First-principles data

alpha-gallium(III) nitride, Au_Ga defect, charge -2, no free-carrier scattering, 1e20 defects/cm³ by r2SCAN + T-matrix and Boltzmann transport (remark: this method missed its lab check on dopants that give free carriers; the defect's scattering is probably a little low) -> mean phonon scattering rate at 1 THz due solely to defect-induced IFC changes 0.17 ns⁻¹, mean phonon scattering rate at 1.5 THz due solely to defect-induced IFC changes 1.1 ns⁻¹, mean phonon scattering rate at 2 THz due solely to defect-induced IFC changes 30 ns⁻¹, mean phonon scattering rate at 3 THz due solely to defect-induced IFC changes 98 ns⁻¹, mean phonon scattering rate at 4 THz due solely to defect-induced IFC changes 93 ns⁻¹, mean phonon scattering rate at 6 THz due solely to defect-induced IFC changes 85 ns⁻¹